Sr2CeZrO6 in P21/c by DFT (r2SCAN) -> V/N 14.9 Å3/atom
TiRuO4 in Cmmm by DFT (r2SCAN) -> V/N 10.6 Å3/atom